First-principles data

- C$_2$H$_6$ adsorption on Ge(100)-2×1 with a single Cl on each atom of every dimer, coverage 0.78 per nm², intact: RPBE-D3//r2SCAN+rVV10 (remark: not checked against measurements) ΔE$_{ads}$ (negative means binding) -0.17 eV
- Ti–N bond scission in Ti(OH)$_3$-NHTi(OH)$_3$ (oxidized Ti nitride surface cluster) by aqueous H$_2$O$_2$ with retention of the O–O bond, 3 further explicit waters, etchant at 1 mol/L, a path on which the metal first binds the new group: ωB97M-V/C-PCM//B3LYP-D4 (remark: this method missed its lab check; includes the metal's uptake of water; the metal may hold too few waters; forms with a further bridge, which can be much lower, were left out) Gibbs free energy of the reactant complex relative to the separated reactants at 25 °C -13.4 kJ mol⁻¹, free energy of the Ti–O bond-forming transition state TS1 relative to the isolated reactants at 25 °C -7.3 kJ mol⁻¹, Gibbs free energy at 25 °C of intermediate Int1 (after the metal binds a new ligand other than water, before bond cleavage) referenced to the infinitely separated reactants -30.8 kJ mol⁻¹, Gibbs free energy of the second transition state (H transfer) relative to the separated reactants at 25 °C 25.9 kJ mol⁻¹, G(INT2) − G(separated reactants) at 25 °C (bond intact, new non-aqua ligand on the metal) -18.7 kJ mol⁻¹, Gibbs free energy at 25 °C of the 3rd intermediate (bond uncleaved, newly coordinated non-aqua ligand on the metal) minus that of the isolated reactants -73.0 kJ mol⁻¹
- the reaction CH3CH2CHC* → CH3CHCHC* + H* on Al-terminated γ-TiAl(110): optB88-vdW//rev-vdW-DF2 (remark: not checked against measurements) energy change of the surface reaction, each species adsorbed on its own -0.12 eV
- 4H-SiC (P63mc), interstitial Pt, in its lowest form at each charge: HSE (remark: not checked against measurements) formation enthalpy change ΔH$_f$ of the defect (q = +1, E$_F$ = E$_{VBM}$) at -1.5% hydrostatic volumetric strain 465 meV, formation enthalpy change ΔH$_f$ of the defect (q = +1, E$_F$ = E$_{VBM}$) at +1.5% hydrostatic volumetric strain -450 meV, change in defect formation energy at -2% biaxial strain in the (001) plane for charge state +1, with the Fermi level at the VBM 1361 meV, change in defect formation energy at +2% biaxial strain in the (001) plane for charge state +1, with the Fermi level at the VBM -1087 meV, change in defect formation energy at -1% strain under uniaxial stress along [100] for charge state +1, most favorable orientation, Fermi level at the VBM 261 meV, change in defect formation energy at +1% strain under uniaxial stress along [100] for charge state +1, most favorable orientation, Fermi level at the VBM -236 meV
- polar orthorhombic (Pca21) ZrO2 with Ge on 6.25% of the cation sites, with the dopants filling adjacent cation planes in turn, normal to the polar phase's c axis, stress-free, Zr30Ge2O64 cell, single domain, axis 1 the long one and 3 along the polarization as counted from fluorite: GGA-PBEsol (remark: not checked against measurements) C11 308 GPa, C22 355 GPa, C33 371 GPa, C23 128 GPa, C13 102 GPa, C12 120 GPa
- orthorhombic Hf0.5Zr0.5O2(100) on amorphous SiO2, Si atom (bonded to 4 O at 1.59 to 1.63 Å; 2.9 Å from the defect's centre; 1.6 Å into the amorphous SiO2 from the interface) at an O vacancy (charge +2; 0.7 Å into the amorphous SiO2 from the interface) in a stack: PBEsol ΔSCF on HSE06 geometries (remark: atoms' shifts narrowly missed their lab check; one small model of the interface; the alloy is an ordered stand-in; atoms move off their sites; the frozen core made Si's shifts 12% too large in test molecules) Si 2p binding energy shift relative to the average inside the defect-free amorphous SiO$_2$ -0.34 eV, Si 2p binding energy shift due to initial-state effects, relative to the line averaged over the interior of the amorphous SiO$_2$ before the defect is introduced -0.01 eV, final-state contribution to the Si 2p core-level shift relative to the mean line inside defect-free amorphous SiO$_2$ -0.33 eV
- Ta substituting for one Ti atom at a depth of 1.0 Å in Si-terminated C54 TiSi$_2$(111), axes a < b < c: BEEF-vdW on rescaled rev-vdW-DF2 geometries (remark: the same calculation in rev-vdW-DF2 missed its lab check on pure metals; the clean surface is partly reconstructed) E$_f$(Ta_Ti) with respect to solid Ta and Ti 0.46 eV, E$_{segr}$ from a like site at 4.7 Å depth to this site (negative if exothermic) 0.20 eV
- pristine (101) face of TiO$_2$ in the anatase structure, ordered monolayer of the sulfonic acid C6H6O3S (R-SO3H → RSO3* + H*, R = phenyl, H* on a surface anion), 3.45 molecules per nm², 2 per cell: rev-vdW-DF2 (remark: this kind of calculation missed its lab check) monolayer height, measured from the uncoated surface's highest atom to the molecules' highest atom with H omitted 5.8 Å
- H-covered GaN(0001) surface, neutral Si atom on Ga's site, H on three top atoms in four, 1.05 nm² cell: r2SCAN+rVV10 (remark: the polar slab has an unscreened field; the reference has a trapped carrier, so it depends on that one's depth) Bader charge of the Si atom (in the top atomic layer (a covered site)) 3.06 e, Bader charge of the Si atom (in the top atomic layer (a threefold site)) 2.36 e, Bader charge of the Si atom (in the third atomic layer) 3.14 e, Bader charge of the Si atom (in the fifth atomic layer) 3.14 e
- sodium in place of an tantalum atom in amorphous TaC, mean over sites: PBEsol on r2SCAN geometries (remark: not checked against measurements; a learned potential made the glass; some hops end in hardly any well; only 2 sites gave a value; sites were chosen for an easy hop of the host's atom) migration energy for exchange with a neighbouring Ta vacancy 0.54 eV
- gaseous Rh(NH2)⁻, doublet, anion of: amidorhodium: ωB97X-D3(BJ) zero-point energy E$_{ZP}$ 0.639 eV
- H interstitial near the Ge(001) interface with GeO$_2$, 4.2 Å into the Ge from interface 1, bonded to 2 Ge at charge +1, bonded to 1 Ge at charge -1, Fermi level at the VBM of Ge, against H2 molecules: HSE (remark: one site in one model; its rebonding leaves an atom further out short of a bond; not checked against measurements) formation energy, charge state -1 1.88 eV
- surface reaction CCHCHCC_ads → CCHCHC_ads + C$_{ads}$ over Ru(0001): r2SCAN+rVV10//rev-vdW-DF2 (remark: the same calculation in rev-vdW-DF2 missed its lab check) barrier height from the adsorbed reactant to the transition state 1.14 eV
- HfTe3 (P21/m), r2SCAN structure, axes b < a < c: r2SCAN + spin-orbit coupling + Boltzmann transport with a constant relaxation time (remark: the same calculation in r2SCAN missed its lab check on Hall coefficients for a constant mean free path; without dispersion, so weakly bound layers or chains may lie too far apart; so anisotropic that a polycrystal's value can lie far from the mean; numerically unsure, as it hardly conducts in one direction) orientation-averaged normal Hall coefficient at 295 K (low field, negative for n-type conduction) 1.76 ×10⁻¹⁰ m³/C
- the gas-phase dissociative ionization e⁻ + GaH3(NCMe) → GaH3 + MeCN⁺ + 2 e⁻, NCMe: acetonitrile: CCSD(T)//ωB97X-D3(BJ) (remark: not checked against measurements) E$_{th}$ (thermochemical, 0 K) 12.73 eV
- amorphous Ta2O5 with 4.7 OH per nm², reaction C6H6N* + H2O → aniline + OH* at a full inhibitor layer of aniline (bound by aniline + OH* → C6H6N* + H2O; 3.9 per nm²), 1.27 nm² cell: r2SCAN+rVV10 (remark: one patch of a glass that a learned potential made; the slab has a lower form) Bader charge of the reacting Ta atom at the transition state 3.02 e, Bader charge of the reacting N atom at the transition state -1.32 e, Bader charge of the reacting C atom at the transition state 0.37 e, Bader charge of the reacting O atom at the transition state -1.26 e, Bader charge of the reacting H atom at the transition state 0.59 e
- amorphous SiO2 with 4.1 OH per nm², reaction [CH3O3S]* + HfCl4 → Cl* + [CH3O3S]HfCl3 at a full inhibitor layer of methanesulfonic acid (bound by MeSO3H + OH* → CH3SO3* + H2O; 3.4 per nm²), 1.45 nm² cell: ωB97M-V//r2SCAN+rVV10 (remark: not checked against measurements; one patch of a glass that a learned potential made; the slab has a lower form) ΔE$_{TS}$ (vs. separated reactants) -0.22 eV, activation barrier relative to the adsorbed state 1.29 eV, ΔE, separated reactants → adsorbed products -0.97 eV, E(separated products) − E(separated reactants) 0.46 eV
- Mo_ad on bcc-Mo(110), ideal cut: PBEsol + transition-state theory with r2SCAN vibrations (remark: the same calculation in r2SCAN missed its lab check) log10[D$_d$ (cm²/s)] across [001] at T = 300 °C -7.8, base-10 logarithm of the surface mass-transport diffusivity δD (cm³/s) perpendicular to [001] at 100 °C -35.1, base-10 logarithm of the surface mass-transport diffusivity δD (cm³/s) perpendicular to [001] at 300 °C -26.3, base-10 logarithm of the surface mass-transport diffusivity δD (cm³/s) perpendicular to [001] at 400 °C -23.8
- vacuum-separated HfO$_2$ (110) slab containing 6 cation planes and constructed from the tetragonal structure (space group P42/nmc), indexed on a 3.6 × 3.6 × 5.2 Å cell, with 2 NH3 taken up on each face per 26 Å² cell: one-shot HSE06 on r2SCAN+rVV10 orbitals and geometries (remark: not checked against measurements) bulk energy difference ΔE, parent phase minus monoclinic (P21/c) phase 155.5 meV per cation
- amorphous mixed oxide of indium, gallium and zinc in the atomic proportions 4:1:1, O atom (neighbours In at 2.06 Å (which has 5 O), In at 2.08 Å (6 O), In at 2.12 Å (6 O); 2.97 Å from the defect) at an O vacancy holding one H (charge -1; as H on metal; the missing O was bonded to 3 In and 1 Zn; nearest metals Zn at 1.6 Å, In at 2.1 Å, In at 2.2 Å, In at 3.6 Å and In at 3.7 Å): r²SCAN (remark: not checked against measurements; a learned potential made the glass; it may ionize in a larger cell; metals trap two of the electrons, and in HSE06 such forms are almost never as stable as charge +1; includes a lasting rearrangement of the glass; without the cell's charged background, about 0.2 eV higher per unit of positive charge; with the core hole its sign may differ) initial-state oxygen 1s core-electron binding energy minus its mean value in the film without defects -0.50 eV, initial-state oxygen 1s core-electron binding energy minus that of the same atom without the defect -0.86 eV
- clean W(110), ordered monolayer of the phosphonic acid C18H39O3P (R-PO(OH)2 → RPO3* + H2, R = octadecyl), 4.72 molecules per nm², 1 per cell: optB88-vdW on rev-vdW-DF2 geometries (remark: this kind of calculation missed its lab check; such changes were mostly too negative; noisy by about 0.05 eV) work function shift relative to the uncoated surface -1.66 eV
- ZrO$_2$ in the monoclinic P21/c phase with cation-site fractions of 6.25% Gd and 3.12% Ti and a compensating O-site vacancy fraction of 1.56%, stress-free, one quasi-random Zr29Gd2TiO63 cell: DFT-LDA (remark: not checked against measurements) ε$_∞$ (mean) 5.26
- amorphous mixed oxide of indium, gallium and zinc in the atomic proportions 5:1:6, O atom (bonded to 2 In and 2 Zn at 2.06 to 2.14 Å), defect-free, quenched sample 1: r²SCAN (remark: such values missed their lab check; a learned potential made the glass) ¹⁷O quadrupole coupling C_Q (eQV_zz/h) -2.81 MHz, η (EFG) 0.04
- amorphous In-Ga-Zn oxide (In:Ga:Zn = 2:1:3), O atom (of a hydroxyl; neighbours Zn at 1.98 Å (which has 4 O), Zn at 2.00 Å (4 O), Zn at 2.09 Å (4 O); H at 1.022 Å; 1.02 Å from the defect) at interstitial H (charge +1; as a hydroxyl; nearest metals Zn at 2.3 Å, Zn at 2.3 Å, Zn at 2.7 Å, Zn at 2.7 Å and Ga at 2.8 Å): r2SCAN ΔSCF (remark: a learned potential made the glass; without the cell's charged background, about 0.2 eV higher per unit of positive charge) E$_B$(O 1s) − ⟨E$_B$(O 1s, defect-free film)⟩ 0.92 eV
- gaseous GaBr3(CO), name: tribromo(carbonyl)gallium: binary-encounter-Bethe (BEB) theory on Hartree-Fock orbitals with an ωB97M-V threshold (remark: not checked against measurements) total cross section for ionization by electron impact at 100 eV 15.6 Å², total cross section for ionization by electron impact at 200 eV 12.2 Å², total cross section for ionization by electron impact at 500 eV 7.20 Å², total cross section for ionization by electron impact at 1000 eV 4.42 Å²
- dissociation of adsorbed cyclo[C(CHCH)CHCHCHCH] into cyclo[C(CCH)CHCHCHCH]* and H* on Al/Co-terminated CoAl(110): optB88-vdW//rev-vdW-DF2 (remark: the same calculation in rev-vdW-DF2 missed its lab check) barrier height from the adsorbed reactant to the transition state 0.78 eV
- bare TiN(100), Cl atom (in Cl3Si; bonded to Si, and to Ti of the surface; one of 2 alike) of reacted SiCl4 (split into Cl3Si (on Ti) and Cl (on Ti)), coverage 0.86 per nm²: r2SCAN ΔSCF on r2SCAN+rVV10 geometries (remark: not checked against measurements; other products may be lower) chemical shift of the chlorine 2p3/2 binding energy relative to chlorine bonded to silicon in SiCl$_4$ vapour, corrected by adding the work function of the adsorbate-free surface -4.19 eV, initial-state part of BE(Cl 2p3/2) + Φ(adsorbate-free surface) − BE(2p3/2 of Si-bonded Cl in SiCl$_4$ gas) -1.77 eV, final-state contribution to the Cl 2p3/2 core-level shift relative to Cl bonded to Si in gas-phase SiCl$_4$, with the work function of the adsorbate-free surface added -2.42 eV
- the reaction HCO* → CO* + H* on Ni(111): harmonic transition-state theory on r2SCAN+rVV10//rev-vdW-DF2 (remark: the same calculation in rev-vdW-DF2 missed its lab check on barriers) log₁₀ of the forward rate constant k$_f$ (s⁻¹) at 200 °C 11.8, log₁₀ of the forward rate constant k$_f$ (s⁻¹) at 300 °C 12.1, log₁₀ of the forward rate constant k$_f$ (s⁻¹) at 400 °C 12.2, common logarithm of the rate constant of the back reaction in s⁻¹ per site, at 300 °C and unit coverages 0.4
- native cobalt oxide, modelled as wurtzite CoO(0001) with 5.7 bridging OH/nm², reaction O-H* + Hf(NMe2)4 → O-Hf(NMe2)3* + HNMe2 (Hf(NMe2)4 = tetrakis(dimethylamido)hafnium) at a full inhibitor layer of aniline (bound by aniline + OH* → C6H6N* + H2O; 3.6 per nm²), less one molecule per cell,, 1.40 nm² cell, gas at 10 Pa: transition-state theory on r2SCAN+rVV10 (remark: not checked against measurements; other bonds change too; the reference layer relaxed to a lower form; with estimated vibrations) log10(r$_{net}$ / s⁻¹) per site at 150 °C, competing reactions neglected -6.8, log10(r$_{net}$ / s⁻¹) per site at 250 °C, competing reactions neglected -6.5, log10(r$_{net}$ / s⁻¹) per site at 350 °C, competing reactions neglected -6.3
- NiF$_2$ (bulk) (P42/mnm), etch reaction NiF2(s) + 2 CH4(g) → Ni(CH3)2(g) + 2 HF(g): rev-vdW-DF2//r2SCAN+rVV10 (remark: only r2SCAN+rVV10 has a lab check's verdict; another spin state is close in energy) energy change of the overall reaction per etched atom 4.24 eV
- β-Ga$_2$O$_3$, point defect Te$_{O}$, on the O site with 3 Ga neighbours at a mean 1.91 Å, net spin 0 μB at charge +2 and 1 μB at charge +1: HSE (remark: one charge is never the lowest (negative U)) (2+/+) charge transition level above the VBM 2.31 eV, (2+/+) charge transition level below the CBM 1.90 eV
- complex formation step NH$_3$ + [Ru(NH$_3$)$_3$(H$_2$O)$_3$]³⁺ ⇌ [Ru(NH$_3$)$_4$(H$_2$O)$_2$]³⁺ + H$_2$O in aqueous medium: LC-ωPBE-D3(BJ)/SMD//B3LYP-D4 with no outer waters (remark: the same calculation in ωB97M-V/SMD missed its lab check; the method's mean absolute error on like measurements is 8.8 log units) log10 of the stability constant at 25 °C 10.9